DFT results

Q: What does r2SCAN+rVV10 shifted to the HSE06 gap give for C14H15NO5 [P1, no. 1]?
A: The long-wavelength refractive index is 1.80, the electronic contribution to the dielectric constant is 3.23, the real refractive index (589 nm) is 1.87, the static electronic birefringence is 0.471, the Δn(589 nm) is 0.589 and the reciprocal dispersive power is 13.

Task: estimate the r2SCAN shifted to the HSE06 gap result for NaAc(CO3)2 [Pmc21, no. 26].
Answer: long-wavelength refractive index 1.66, electronic contribution to the dielectric constant 2.76, real refractive index (589 nm) 1.68, static electronic birefringence 0.125, Δn(589 nm) 0.132 and reciprocal dispersive power 65

Q: What does r2SCAN+rVV10 shifted to the HSE06 gap give for TlAgPuCl5 [C2/c, no. 15]?
A: The long-wavelength refractive index is 1.82, the electronic contribution to the dielectric constant is 3.30, the real refractive index (589 nm) is 1.85, the static electronic birefringence is 0.050, the Δn(589 nm) is 0.053 and the reciprocal dispersive power is 37.

Task: estimate the r2SCAN+rVV10 shifted to the HSE06 gap result for tetragonal Rb2TeBr6 [I4/m].
Answer: long-wavelength refractive index 2.19, electronic contribution to the dielectric constant 4.81, real refractive index (589 nm) 2.41, static electronic birefringence 0.006, Δn(589 nm) 0.007 and direct optical absorption onset E_onset at 1 μm⁻¹ 2.86 eV

Task: estimate the r2SCAN shifted to the HSE06 gap + spin-orbit coupling result for CsLiPb2Br6 [R3].
Answer: long-wavelength refractive index 2.11, electronic contribution to the dielectric constant 4.44, real refractive index (589 nm) 2.30, static electronic birefringence 0.025, Δn(589 nm) 0.045 and direct optical absorption onset E_onset at 1 μm⁻¹ 2.41 eV

Task: estimate the r2SCAN+U+rVV10 shifted to the HSE06 gap result for RbBiCrCl6 [C2, no. 5].
Answer: long-wavelength refractive index 1.76, electronic contribution to the dielectric constant 3.10, real refractive index (589 nm) 1.80, static electronic birefringence 0.050, Δn(589 nm) 0.058 and reciprocal dispersive power 29

Task: estimate the r2SCAN shifted to the HSE06 gap result for CuAl2Si2O7F2 [Pnma, no. 62].
Answer: long-wavelength refractive index 1.59, electronic contribution to the dielectric constant 2.53, real refractive index (589 nm) 1.60, static electronic birefringence 0.052, Δn(589 nm) 0.056 and reciprocal dispersive power 69

Task: estimate the r2SCAN shifted to the HSE06 gap result for TiV2Se4 [Fdd2, no. 43].
Answer: long-wavelength refractive index 3.71, electronic contribution to the dielectric constant 13.8, real refractive index (589 nm) 3.45, static electronic birefringence 0.454, Δn(589 nm) 0.566 and direct optical absorption onset E_onset at 1 μm⁻¹ 1.41 eV

Q: What does r2SCAN shifted to the HSE06 gap give for Mg2CdIO6 [R3, no. 146]?
A: The long-wavelength refractive index is 2.16, the electronic contribution to the dielectric constant is 4.68, the real refractive index (589 nm) is 2.03, the static electronic birefringence is 0.030, the Δn(589 nm) is 0.350 and the direct optical absorption onset E_onset at 1 μm⁻¹ is 1.50 eV.

Task: estimate the r2SCAN shifted to the HSE06 gap result for RbNiH3 [P63/mmc, no. 194].
Answer: long-wavelength refractive index 2.10, electronic contribution to the dielectric constant 4.42, real refractive index (589 nm) 2.35, static electronic birefringence 0.887, Δn(589 nm) 1.355 and direct optical absorption onset E_onset at 1 μm⁻¹ 2.93 eV

Task: estimate the r2SCAN shifted to the HSE06 gap result for lutetium pyrogermanate (Lu2Ge2O7) [P41212, no. 92].
Answer: long-wavelength refractive index 1.84, electronic contribution to the dielectric constant 3.39, real refractive index (589 nm) 1.86, static electronic birefringence 0.017, Δn(589 nm) 0.018 and reciprocal dispersive power 54

Task: estimate the r2SCAN shifted to the HSE06 gap + spin-orbit coupling result for lead fluoroberyllate (PbBeF4) [I41/amd, no. 141].
Answer: long-wavelength refractive index 1.61, electronic contribution to the dielectric constant 2.60, real refractive index (589 nm) 1.63, static electronic birefringence 0.032, Δn(589 nm) 0.033 and reciprocal dispersive power 43
Measurements on PbBeF4 (phase not stated) find a refractive index of 1.62 (at 589 nm, greatest principal value).